Simulation summary

With DFT-LDA, we obtain for monoclinic CdPbSn$_{2}$Be$_{2}$Se$_{6}$ (Pm, no. 6) (remark: doubtful: it includes the strain energy of another functional's geometry) an energy of mixing from PbSnBeSe3 and CdSnBeSe3 in the P21/m structure of 10.39 meV/atom.